DFT results

| compound | symmetry | theory | average Bader charge of Cs [e] | average Bader charge of V [e] | average Bader charge of P [e] | average Bader charge of O [e] |
|---|---|---|---|---|---|---|
| V2CsP5O16 | Pc, #7 | r2SCAN+U | 0.94 | 2.09 | 3.88 | -1.53 |